Compound & Space group & Case & Method & 231 nm extinction ratio as a wire-grid polarizer [dB] & Transmittance of the wire-grid polariser at a wavelength of 231 nm [%] \\
\hline
Ba₂NpO₅ & C2/c, no. 15 & gap: HSE06, wavelength: 231, period: 93, width: 28, height: 140 & Meep, on r2SCAN with the gap of HSE06 & 7.7 & 76 \\